First-principles data

Q: What does HSE06 (partly with r2SCAN force constants) + T-matrix and Boltzmann transport give for oxygen incorporated on the phosphorus sublattice (O_P) in zincblende boron monophosphide (q = +1, n_def = 1 × 10²⁰ cm⁻³, no scattering by free carriers) (remark: the same calculation in r2SCAN missed its lab check on dopants that give free carriers)?
A: The mean rate of pure mass-difference scattering of phonons by defects at 1.5 THz is 0.0077 ns⁻¹, the mean rate of pure mass-difference scattering of phonons by defects at 2 THz is 0.024 ns⁻¹, the mean rate of pure mass-difference scattering of phonons by defects at 3 THz is 0.13 ns⁻¹, the mean rate of pure mass-difference scattering of phonons by defects at 4 THz is 0.41 ns⁻¹, the mean rate of pure mass-difference scattering of phonons by defects at 6 THz is 2.5 ns⁻¹ and the mean rate of pure mass-difference scattering of phonons by defects at 8 THz is 12 ns⁻¹.

Q: What does PBEsol (partly with r2SCAN force constants) + T-matrix and Boltzmann transport give for Sb on B's site in BN (space group F-43m) (charge +1, 1 unpaired electron, no free-carrier scattering, 1e20 defects/cm³) (remark: the same calculation in r2SCAN missed its lab check on dopants that give free carriers; leaves out scattering by the defect's spin or reorientation; from a small supercell, whose images affect the defect strongly)?
A: The mean rate of pure mass-difference scattering of phonons by defects at 3 THz is 3.0 ns⁻¹, the mean rate of pure mass-difference scattering of phonons by defects at 4 THz is 16 ns⁻¹, the mean rate of pure mass-difference scattering of phonons by defects at 6 THz is 700 ns⁻¹, the mean rate of pure mass-difference scattering of phonons by defects at 8 THz is 230 ns⁻¹, the mean rate of pure mass-difference scattering of phonons by defects at 12 THz is 64 ns⁻¹ and the mean rate of pure mass-difference scattering of phonons by defects at 16 THz is 60 ns⁻¹.

Task: estimate the r2SCAN + T-matrix and Boltzmann transport result for indium incorporated on the carbon sublattice (In_C) in β-carborundum (charge state +2, 3 unpaired electrons, free-carrier scattering neglected, defect concentration 1 × 10²⁰ cm⁻³) (remark: this method missed its lab check on dopants that give free carriers; leaves out scattering by the defect's spin or reorientation).
Answer: mean rate of pure mass-difference scattering of phonons by defects at 2 THz 1.1 ns⁻¹, mean rate of pure mass-difference scattering of phonons by defects at 3 THz 9.2 ns⁻¹, mean rate of pure mass-difference scattering of phonons by defects at 4 THz 68 ns⁻¹, mean rate of pure mass-difference scattering of phonons by defects at 6 THz 320 ns⁻¹, mean rate of pure mass-difference scattering of phonons by defects at 8 THz 84 ns⁻¹ and mean rate of pure mass-difference scattering of phonons by defects at 12 THz 73 ns⁻¹

Q: What does PBEsol (partly with r2SCAN force constants) + T-matrix and Boltzmann transport give for iron incorporated on the aluminum sublattice (Fe_Al) in zincblende aluminium arsenide (neutral defect with 5 unpaired electrons, concentration 1 × 10²⁰ cm⁻³) (remark: the same calculation in r2SCAN missed its lab check; leaves out scattering by the defect's spin or reorientation)?
A: The mean rate of pure mass-difference scattering of phonons by defects at 0.5 THz is 0.0030 ns⁻¹, the mean rate of pure mass-difference scattering of phonons by defects at 1 THz is 0.060 ns⁻¹, the mean rate of pure mass-difference scattering of phonons by defects at 1.5 THz is 0.47 ns⁻¹, the mean rate of pure mass-difference scattering of phonons by defects at 2 THz is 3.8 ns⁻¹, the mean rate of pure mass-difference scattering of phonons by defects at 3 THz is 9.2 ns⁻¹ and the mean rate of pure mass-difference scattering of phonons by defects at 4 THz is 7.0 ns⁻¹.

Task: estimate the PBEsol (partly with r2SCAN force constants) + T-matrix and Boltzmann transport result for arsenic incorporated on the indium sublattice (As_In) in wurtzite indium mononitride (space group P6₃mc, hexagonal) (q = +2, n_def = 1 × 10²⁰ cm⁻³, no scattering by free carriers) (remark: the same calculation in r2SCAN missed its lab check on dopants that give free carriers; the host's gap nearly or wholly closes in this functional).
Answer: mean rate of pure mass-difference scattering of phonons by defects at 0.5 THz 0.0026 ns⁻¹, mean rate of pure mass-difference scattering of phonons by defects at 1 THz 0.041 ns⁻¹, mean rate of pure mass-difference scattering of phonons by defects at 1.5 THz 0.21 ns⁻¹, mean rate of pure mass-difference scattering of phonons by defects at 2 THz 0.74 ns⁻¹, mean rate of pure mass-difference scattering of phonons by defects at 3 THz 7.8 ns⁻¹ and mean rate of pure mass-difference scattering of phonons by defects at 4 THz 17 ns⁻¹

Task: estimate the PBEsol (partly with r2SCAN force constants) + T-matrix and Boltzmann transport result for antimony incorporated on the aluminum sublattice (Sb_Al) in w-aluminium nitride (q = +2, n_def = 1 × 10²⁰ cm⁻³, no scattering by free carriers) (remark: the same calculation in r2SCAN missed its lab check on dopants that give free carriers).
Answer: mean rate of pure mass-difference scattering of phonons by defects at 2 THz 2.4 ns⁻¹, mean rate of pure mass-difference scattering of phonons by defects at 3 THz 25 ns⁻¹, mean rate of pure mass-difference scattering of phonons by defects at 4 THz 240 ns⁻¹, mean rate of pure mass-difference scattering of phonons by defects at 6 THz 100 ns⁻¹, mean rate of pure mass-difference scattering of phonons by defects at 8 THz 65 ns⁻¹ and mean rate of pure mass-difference scattering of phonons by defects at 12 THz 65 ns⁻¹

Task: estimate the HSE06 (partly with r2SCAN force constants) + T-matrix and Boltzmann transport result for a substitutional germanium impurity (Ge_C) in diamond (carbon) (N_defect = 1E+20 cm-3, zero defect charge) (remark: the same calculation in r2SCAN missed its lab check).
Answer: mean rate of pure mass-difference scattering of phonons by defects at 4 THz 1.4 ns⁻¹, mean rate of pure mass-difference scattering of phonons by defects at 6 THz 12 ns⁻¹, mean rate of pure mass-difference scattering of phonons by defects at 8 THz 110 ns⁻¹, mean rate of pure mass-difference scattering of phonons by defects at 12 THz 260 ns⁻¹, mean rate of pure mass-difference scattering of phonons by defects at 16 THz 78 ns⁻¹ and mean rate of pure mass-difference scattering of phonons by defects at 24 THz 74 ns⁻¹

Task: estimate the r2SCAN + T-matrix and Boltzmann transport result for cobalt incorporated on the gallium sublattice (Co_Ga) in wurtzite gallium mononitride (charge state -1, 3 unpaired electrons, free-carrier scattering neglected, defect concentration 1 × 10²⁰ cm⁻³) (remark: this method missed its lab check on dopants that give free carriers; leaves out scattering by the defect's spin or reorientation).
Answer: mean rate of pure mass-difference scattering of phonons by defects at 1 THz 0.0011 ns⁻¹, mean rate of pure mass-difference scattering of phonons by defects at 1.5 THz 0.0056 ns⁻¹, mean rate of pure mass-difference scattering of phonons by defects at 2 THz 0.019 ns⁻¹, mean rate of pure mass-difference scattering of phonons by defects at 3 THz 0.11 ns⁻¹, mean rate of pure mass-difference scattering of phonons by defects at 4 THz 0.56 ns⁻¹ and mean rate of pure mass-difference scattering of phonons by defects at 6 THz 3.8 ns⁻¹

Task: estimate the HSE06 (partly with r2SCAN force constants) + T-matrix and Boltzmann transport result for gadolinium incorporated on the aluminum sublattice (Gd_Al) in α-aluminum(III) oxide (N_defect = 1E+20 cm-3, zero defect charge) (remark: the same calculation in r2SCAN missed its lab check).
Answer: mean rate of pure mass-difference scattering of phonons by defects at 2 THz 2.7 ns⁻¹, mean rate of pure mass-difference scattering of phonons by defects at 3 THz 34 ns⁻¹, mean rate of pure mass-difference scattering of phonons by defects at 4 THz 410 ns⁻¹, mean rate of pure mass-difference scattering of phonons by defects at 6 THz 97 ns⁻¹, mean rate of pure mass-difference scattering of phonons by defects at 8 THz 71 ns⁻¹ and mean rate of pure mass-difference scattering of phonons by defects at 12 THz 42 ns⁻¹

Q: What does HSE06 (partly with r2SCAN force constants) + T-matrix and Boltzmann transport give for carbon incorporated on the oxygen sublattice (C_O) in bixbyite diindium trioxide (q = -1, S = 1/2, n_def = 1 × 10²⁰ cm⁻³, no scattering by free electrons or holes) (remark: the same calculation in r2SCAN missed its lab check on dopants that give free carriers; leaves out scattering by the defect's spin or reorientation; the change in the bonds probably reaches beyond the atoms calculated)?
A: The mean rate of pure mass-difference scattering of phonons by defects at 0.5 THz is 1.7e-05 ns⁻¹, the mean rate of pure mass-difference scattering of phonons by defects at 1 THz is 0.00026 ns⁻¹, the mean rate of pure mass-difference scattering of phonons by defects at 1.5 THz is 0.0013 ns⁻¹, the mean rate of pure mass-difference scattering of phonons by defects at 2 THz is 0.0038 ns⁻¹, the mean rate of pure mass-difference scattering of phonons by defects at 3 THz is 0.014 ns⁻¹ and the mean rate of pure mass-difference scattering of phonons by defects at 4 THz is 0.017 ns⁻¹.

Q: What does HSE06 (partly with r2SCAN force constants) + T-matrix and Boltzmann transport give for O on N's site in β-Si3N4 (space group P63/m) (2c (on the threefold axis) N site, charge +1, no free-carrier scattering, 1e20 defects/cm³) (remark: the same calculation in r2SCAN missed its lab check on dopants that give free carriers; this method makes the pure crystal's conductivity far too high)?
A: The mean rate of pure mass-difference scattering of phonons by defects at 2 THz is 0.00063 ns⁻¹, the mean rate of pure mass-difference scattering of phonons by defects at 3 THz is 0.0044 ns⁻¹, the mean rate of pure mass-difference scattering of phonons by defects at 4 THz is 0.0091 ns⁻¹, the mean rate of pure mass-difference scattering of phonons by defects at 6 THz is 0.072 ns⁻¹, the mean rate of pure mass-difference scattering of phonons by defects at 8 THz is 0.43 ns⁻¹ and the mean rate of pure mass-difference scattering of phonons by defects at 12 THz is 4.3 ns⁻¹.

Q: What does PBEsol (partly with r2SCAN force constants) + T-matrix and Boltzmann transport give for magnesium incorporated on the zinc sublattice (Mg_Zn) in IGZO (space group R3m, rhombohedral) (ordered model, charge q = 0, n_def = 1×10²⁰ cm⁻³) (remark: the same calculation in r2SCAN missed its lab check; the real, disordered material conducts heat much less well)?
A: The mean rate of pure mass-difference scattering of phonons by defects at 0.5 THz is 0.0022 ns⁻¹, the mean rate of pure mass-difference scattering of phonons by defects at 1 THz is 0.035 ns⁻¹, the mean rate of pure mass-difference scattering of phonons by defects at 1.5 THz is 0.18 ns⁻¹, the mean rate of pure mass-difference scattering of phonons by defects at 2 THz is 0.69 ns⁻¹, the mean rate of pure mass-difference scattering of phonons by defects at 3 THz is 8.7 ns⁻¹ and the mean rate of pure mass-difference scattering of phonons by defects at 4 THz is 20 ns⁻¹.

Q: What does r2SCAN + T-matrix and Boltzmann transport give for C on O's site in beta-Ga2O3 (space group C2/m) (threefold (two tetrahedral Ga neighbors) O site, neutral, C relaxed off the site, 1e20 defects/cm³) (remark: this method missed its lab check)?
A: The mean rate of pure mass-difference scattering of phonons by defects at 1.5 THz is 0.0012 ns⁻¹, the mean rate of pure mass-difference scattering of phonons by defects at 2 THz is 0.0041 ns⁻¹, the mean rate of pure mass-difference scattering of phonons by defects at 3 THz is 0.019 ns⁻¹, the mean rate of pure mass-difference scattering of phonons by defects at 4 THz is 0.074 ns⁻¹ and the mean rate of pure mass-difference scattering of phonons by defects at 6 THz is 2.5 ns⁻¹.

Task: estimate the HSE06 (partly with r2SCAN force constants) + T-matrix and Boltzmann transport result for hafnium incorporated on the zinc sublattice (Hf_Zn) in wurtzite zinc monoxide (space group P6₃mc, hexagonal) (q = +2, n_def = 1 × 10²⁰ cm⁻³, no scattering by free carriers) (remark: the same calculation in r2SCAN missed its lab check on dopants that give free carriers; the change in the bonds probably reaches beyond the atoms calculated; the longest shear waves are probably too slow).
Answer: mean rate of pure mass-difference scattering of phonons by defects at 0.5 THz 0.035 ns⁻¹ and mean rate of pure mass-difference scattering of phonons by defects at 1 THz 0.65 ns⁻¹

Task: estimate the PBEsol (partly with r2SCAN force constants) + T-matrix and Boltzmann transport result for tantalum incorporated on the silicon sublattice (Ta_Si) in zincblende GeSi (1×10²⁰ cm⁻³ of off-center tantalum in the +1 charge state, interstitial-like with an adjacent vacancy, ordered host model, no scattering by free electrons or holes) (remark: the same calculation in r2SCAN missed its lab check on dopants that give free carriers; from a small supercell, whose images affect the defect strongly; the real, disordered material conducts heat much less well; the force constants are rough).
Answer: mean rate of pure mass-difference scattering of phonons by defects at 0.5 THz 0.058 ns⁻¹, mean rate of pure mass-difference scattering of phonons by defects at 1 THz 1.4 ns⁻¹, mean rate of pure mass-difference scattering of phonons by defects at 1.5 THz 18 ns⁻¹, mean rate of pure mass-difference scattering of phonons by defects at 2 THz 180 ns⁻¹, mean rate of pure mass-difference scattering of phonons by defects at 3 THz 32 ns⁻¹ and mean rate of pure mass-difference scattering of phonons by defects at 4 THz 33 ns⁻¹

Task: estimate the HSE06 (partly with r2SCAN force constants) + T-matrix and Boltzmann transport result for calcium incorporated on the hafnium sublattice (Ca_Hf) in baddeleyite-type hafnium(IV) oxide (q = -2, n_def = 1 × 10²⁰ cm⁻³, no scattering by free carriers) (remark: the same calculation in r2SCAN missed its lab check on dopants that give free carriers; the host's anharmonic force constants fit less well than usual).
Answer: mean rate of pure mass-difference scattering of phonons by defects at 1.5 THz 0.61 ns⁻¹, mean rate of pure mass-difference scattering of phonons by defects at 2 THz 1.9 ns⁻¹, mean rate of pure mass-difference scattering of phonons by defects at 3 THz 11 ns⁻¹, mean rate of pure mass-difference scattering of phonons by defects at 4 THz 36 ns⁻¹, mean rate of pure mass-difference scattering of phonons by defects at 6 THz 49 ns⁻¹ and mean rate of pure mass-difference scattering of phonons by defects at 8 THz 23 ns⁻¹